DFT results

crystal; case; method; remark; result
amorphous GaZnO_x (Ga/Zn = 5/1); "O atom (neighbours Ga at 1.85 Å (which has 4 O), Ga at 1.94 Å (5 O), Zn at 2.08 Å (4 O); 2.45 Å from the defect) at interstitial H (charge -1; as H on metal; nearest metals Ga at 1.6 Å, Zn at 1.9 Å, Ga at 3.0 Å, Ga at 3.2 Å and Ga at 3.2 Å)"; LAK on r²SCAN geometries; "such values missed their lab check; a learned potential made the glass; usually not the lowest form at this charge"; "oxygen-17 quadrupolar coupling C_Q 4.51 MHz; electric field gradient asymmetry parameter 0.77"
a-InGaZnO (In:Ga:Zn = 3:2:1); "O atom (bonded to 1 In, 1 Ga and 1 Zn; 3.55 Å from the defect) at interstitial H (charge -1; as a hydroxyl; nearest metals Ga at 2.3 Å, Ga at 2.6 Å, Zn at 2.6 Å, Ga at 2.7 Å and In at 2.9 Å)"; HSE06 on r²SCAN geometries; "such values missed their lab check; a learned potential made the glass; it may ionize in a larger cell; metals trap two of the electrons, and in HSE06 such forms are almost never as stable as charge +1"; oxygen-17 quadrupolar coupling C_Q 6.43 MHz
a-InGaZnO (In:Ga:Zn = 1:3:2); "O atom (bonded to 1 In and 2 Ga; 3.69 Å from the defect) at an O vacancy holding one H (charge +1; as H on metal; the missing O was bonded to 2 Ga and 1 Zn; nearest metals Ga at 1.8 Å, Zn at 2.0 Å, Ga at 2.8 Å, Zn at 3.3 Å and Ga at 3.5 Å)"; HSE06 on r²SCAN geometries; "such values missed their lab check; a learned potential made the glass; includes a lasting rearrangement of the glass"; oxygen-17 quadrupolar coupling C_Q 5.36 MHz
amorphous GaZnO_x (Ga/Zn = 2/1); O atom (bonded to 2 Ga and 1 Zn at 1.85 to 1.93 Å), pristine structure from quench run 8; r²SCAN with semicore states; "such values missed their lab check; a learned potential made the glass"; oxygen-17 quadrupolar coupling C_Q 5.38 MHz